compound & symmetry & system & functional & result \\
\hline
Zr$_2$Ti$_3$N$_5$ & I4/mmm & -1.5% biaxial strain in the (001) plane & PET-MAD-S 1.6 (machine-learned potential) & elastic strain energy 9.152 meV per atom; mean in-plane stress σ$_∥$ (positive = tensile) -9.445 GPa \\
γ-Zn$_3$P$_2$O$_8$ & - & +4.5% shear strain between [001] and [010] & PBEsol & elastic strain energy 2.448 meV per atom; shear stress σ$_s$ 1.441 GPa \\
β-trigermanium tetranitride & P6$_3$/m & +2.25% uniaxial strain along [1-100], other dimensions held & PET-OMAD-S (machine-learned potential) & elastic strain energy 5.565 meV per atom; σ$_{uniaxial}$ (tensile > 0) 6.377 GPa \\
Cs5RbBr6 & P2/m & -2.4% uniaxial strain along [100] & PW91 & elastic strain energy 1.598 meV per atom; σ$_{uniaxial}$ (tensile > 0) -0.541 GPa \\
MgCdZn8O10 & P3m1 & +2% uniaxial strain along [1-100], other dimensions held & MACE-MPA-0 (machine-learned potential) & elastic strain energy 2.680 meV per atom; σ$_{uniaxial}$ (tensile > 0) 3.318 GPa \\
Co$_2$AgPd & P$\bar{6}$m2 & +1.6% uniaxial strain along [1-100] & MACE-MPA-0 (machine-learned potential) & elastic strain energy 1.901 meV per atom; σ$_{uniaxial}$ (tensile > 0) 2.698 GPa \\
In$_2$GaAlN$_4$ & I$\bar{4}$ & +3% biaxial strain in the (001) plane & PBEsol & elastic strain energy 12.60 meV per atom; mean in-plane stress σ$_∥$ (positive = tensile) 5.083 GPa \\
Zr$_3$TiPt$_4$Si$_4$ & Pm & +1% biaxial strain in the (001) plane & PET-MAD-S 1.6 (machine-learned potential) & elastic strain energy 2.900 meV per atom; mean in-plane stress σ$_∥$ (positive = tensile) 2.855 GPa \\
half-Heusler titanium cobalt antimonide & - & +2.4% uniaxial strain along [110] & optB88-vdW & elastic strain energy 5.182 meV per atom; σ$_{uniaxial}$ (tensile > 0) 4.149 GPa \\
anatase TiO2 & I41/amd & -2% biaxial strain in the (100) plane & SevenNet-l3i5 (machine-learned potential) & elastic strain energy 8.320 meV per atom; mean in-plane stress σ$_∥$ (positive = tensile) -6.004 GPa \\
Pr$_2$CN$_2$O$_2$ & P$\bar{3}$m1 & +0.75% uniaxial strain along [11-20] & SevenNet-0 (machine-learned potential) & elastic strain energy 0.285 meV per atom; σ$_{uniaxial}$ (tensile > 0) 0.742 GPa \\
Li$_3$Ni$_3$AgO$_8$ & R$\bar{3}$m & +2% biaxial strain in the (0001) plane & SevenNet-l3i5 (machine-learned potential) & elastic strain energy 4.548 meV per atom; mean in-plane stress σ$_∥$ (positive = tensile) 3.597 GPa \\
Ti$_2$TaWN$_4$ & P3m1 & -3% biaxial strain in the (0001) plane & MACE-MPA-0 (machine-learned potential) & elastic strain energy 44.17 meV per atom; mean in-plane stress σ$_∥$ (positive = tensile) -25.04 GPa \\
ZnO (zinc monoxide) & - & +1.8% shear strain between [0001] and [11-20] & SevenNet-l3i5+D3(BJ) (machine-learned potential) & elastic strain energy 0.424 meV per atom; shear stress σ$_s$ 0.620 GPa \\
SiGe & P6$_3$mc & -4.5% biaxial strain in the (11-20) plane, other dimensions held & GFN1-xTB (tight binding) & elastic strain energy 60.18 meV per atom; mean in-plane stress σ$_∥$ (positive = tensile) -10.13 GPa \\
Ti$_3$W$_3$Al$_2$C$_4$ & P$\bar{3}$m1 & -1.5% biaxial strain in the (10-10) plane & PET-MAD-S 1.6 (machine-learned potential) & elastic strain energy 6.618 meV per atom; mean in-plane stress σ$_∥$ (positive = tensile) -5.784 GPa \\
TiSiO$_4$ (titanium orthosilicate) & P2 & -1.5% biaxial strain in the (100) plane & rigid-ion Morse (force field) & elastic strain energy 1.294 meV per atom; mean in-plane stress σ$_∥$ (positive = tensile) -0.913 GPa \\
cubic SrTiO3 & Pm-3m & +2% uniaxial strain along [001] & PBE & elastic strain energy 3.608 meV per atom; σ$_{uniaxial}$ (tensile > 0) 4.851 GPa \\
InGaN2 & P-4m2 & +2% uniaxial strain along [100] & PBE & elastic strain energy 3.176 meV per atom; σ$_{uniaxial}$ (tensile > 0) 3.682 GPa \\
GeTi$_3$O$_8$ & R3m & +1.2% biaxial strain in the (0001) plane & GFN1-xTB (tight binding) & elastic strain energy 2.116 meV per atom; mean in-plane stress σ$_∥$ (positive = tensile) 1.348 GPa \\
ZrTiSe$_4$ & - & freestanding sheet, +2% biaxial strain in its plane & GFN1-xTB (tight binding) & elastic strain energy 4.025 meV per atom; average in-plane stress σ$_{2D}$ (+ tensile, − compressive) 0.846 N/m \\
CsCl-type CsAu & Pm-3m & +2.4% uniaxial strain along [001] & PBE+D4 & elastic strain energy 1.244 meV per atom; σ$_{uniaxial}$ (tensile > 0) 0.414 GPa \\
Cd$_3$HgS$_2$Se$_2$ & Pmm2 & +0.75% biaxial strain in the (100) plane & Stillinger-Weber (force field) & elastic strain energy 1.101 meV per atom; mean in-plane stress σ$_∥$ (positive = tensile) 0.872 GPa \\
La$_2$InAl$_2$Sb & Imm2 & -3% biaxial strain in the (001) plane & PET-OMat-S (machine-learned potential) & elastic strain energy 13.24 meV per atom; mean in-plane stress σ$_∥$ (positive = tensile) -2.736 GPa \\